Compound & Symmetry & Case & Method & Remark & Result \\
\hline
ordered Au$_{2}$Sn$_{0.5}$Si$_{0.5}$S$_{3}$ & Cm & - & PBEsol & doubtful & average high-frequency dielectric constant 7.039; long-wavelength refractive index n$_{∞}$ averaged over polarisation directions 2.653 \\
K2YScTe4 & P2/m & - & PBEsol+D3(BJ)-ATM & doubtful & average high-frequency dielectric constant 8.002; long-wavelength refractive index n$_{∞}$ averaged over polarisation directions 2.829 \\
Ca3Al3Si2NbO14 & P321 & - & PBEsol & - & average high-frequency dielectric constant 3.415; long-wavelength refractive index n$_{∞}$ averaged over polarisation directions 1.848; refractive index difference n$_{e}$ − n$_{o}$ 0.068 \\
MgSnPAs & Cc & - & PBEsol & doubtful & average high-frequency dielectric constant 10.60; long-wavelength refractive index n$_{∞}$ averaged over polarisation directions 3.256 \\
MgSnBr6 & R-3 & +1.5% biaxial strain in the (0001) plane & PBEsol & doubtful & average high-frequency dielectric constant 5.212; long-wavelength refractive index n$_{∞}$ averaged over polarisation directions 2.283 \\
ZrTi2Ni3Si3 & P3m1 & +1.5% biaxial strain in the (0001) plane & PBEsol & doubtful & average high-frequency dielectric constant 21.28; long-wavelength refractive index n$_{∞}$ averaged over polarisation directions 4.613 \\
Ca$_{2}$SnF$_{8}$ & C2/m & - & PBEsol & - & average high-frequency dielectric constant 2.299; long-wavelength refractive index n$_{∞}$ averaged over polarisation directions 1.516 \\
Be2CdZn3Te6 & P3m1 & - & r2SCAN+D4 & - & average high-frequency dielectric constant 7.476; long-wavelength refractive index n$_{∞}$ averaged over polarisation directions 2.734 \\
ordered Cd$_{0.75}$Zn$_{0.25}$Te & R3m & - & r2SCAN+D4 & doubtful & average high-frequency dielectric constant 7.664; long-wavelength refractive index n$_{∞}$ averaged over polarisation directions 2.768 \\
LiBaSb & P-6m2 & - & PBEsol & doubtful & average high-frequency dielectric constant 11.28; orientation-averaged phonon thermal conductivity at room temperature 4.240 W/m·K; lattice thermal conductivity κ$_{⊥}$ (normal to c) at room temperature 4.346 W/m·K; lattice thermal conductivity κ$_{L}$ along c at room temperature 4.030 W/m·K; mean phonon thermal conductivity κ$_{ph}$ at room temperature, excluding phonon-isotope scattering 4.352 W/m·K; long-wavelength refractive index n$_{∞}$ averaged over polarisation directions 3.359 \\
ordered Mg$_{0.5}$Cd$_{0.5}$Se$_{0.5}$Te$_{0.5}$ & Cc & - & r2SCAN+D4 & - & average high-frequency dielectric constant 5.653; long-wavelength refractive index n$_{∞}$ averaged over polarisation directions 2.378 \\
Li$_{3}$PTe$_{4}$ & I-42m & - & LDA & doubtful & average high-frequency dielectric constant 8.397; long-wavelength refractive index n$_{∞}$ averaged over polarisation directions 2.898 \\
ordered CsAcSe$_{0.5}$S$_{1.5}$ & Pm & ε = +1.6% along [100], all other strain components zero & r2SCAN+D4 & - & average high-frequency dielectric constant 4.170; long-wavelength refractive index n$_{∞}$ averaged over polarisation directions 2.042 \\
CsLiSnCl$_{6}$ & P312 & - & PBEsol & - & average high-frequency dielectric constant 2.710; long-wavelength refractive index n$_{∞}$ averaged over polarisation directions 1.646; refractive index difference n$_{e}$ − n$_{o}$ -0.071 \\
LuInV$_{2}$O$_{8}$ & I-4 & - & r²SCAN & - & average high-frequency dielectric constant 5.086; long-wavelength refractive index n$_{∞}$ averaged over polarisation directions 2.255; refractive index difference n$_{e}$ − n$_{o}$ -0.127 \\
ordered CsLi$_{2}$As$_{0.5}$Sb$_{0.5}$ & Pmm2 & - & PBEsol & doubtful & average high-frequency dielectric constant 6.582; long-wavelength refractive index n$_{∞}$ averaged over polarisation directions 2.566 \\